Simulation summary

1. tetragonal LaIrSi₃ [I4mm]: DFT-PBE density of states within about 0.4 eV of the Fermi energy 0.323 states/eV per atom
2. monoclinic HfSn₃Se₈ [P2/m], Te replacing Se (TeSe) (site 3 of 4), 1-in-16 replacement: PBE+D3(BJ) density of states within about 0.4 eV of the Fermi energy 0.187 states/eV per atom
3. trigonal Ge₂SSe₃ [P3m1], Sb replacing Se (SbSe) (site 1 of 3), 1-in-12 replacement: DFT-r2SCAN density of states within about 0.4 eV of the Fermi energy 0.309 states/eV per atom
4. La5Sn3 [P63/mcm]: DFT (LDA) density of states within about 0.4 eV of the Fermi energy 1.102 states/eV per atom
5. orthorhombic WMo [Cmme], neutral vacancy on the W sublattice (VW), biaxially strained by -1.6% in the (001) plane ({110} in cubic notation), cell of 36 atoms: DFT-PBEsol density of states within about 0.4 eV of the Fermi energy 0.554 states/eV per atom
6. NbMoAl10 [R-3], neutral Al-on-Mo antisite, 48-atom cell: DFT-r2SCAN density of states within about 0.4 eV of the Fermi energy 0.250 states/eV per atom
7. tetragonal Mo₃FeAl₂ [P4mm]: DFT-PBEsol density of states within about 0.4 eV of the Fermi energy 0.748 states/eV per atom, spin polarisation in the vicinity of the Fermi level 3.97 %, highest spin moment of any atom 0.895 μB
8. cubic NbGe₃ [Pm-3n], neutral Ge-on-Nb antisite (GeNb), 32-atom simulation cell: DFT-PBE density of states within about 0.4 eV of the Fermi energy 0.808 states/eV per atom
9. LaNiBN [P4/nmm]: AM05 density of states within about 0.4 eV of the Fermi energy 0.402 states/eV per atom
10. hexagonal Pd₆Si₂Ge [P-6]: DFT-PBE density of states within about 0.4 eV of the Fermi energy 0.223 states/eV per atom
11. tetragonal W₂PtCuAl₈ [P4/mmm]: DFT-PBEsol density of states within about 0.4 eV of the Fermi energy 0.185 states/eV per atom
12. monoclinic IrTeSe [Cm]: r2SCAN+rVV10 density of states within about 0.4 eV of the Fermi energy 0.236 states/eV per atom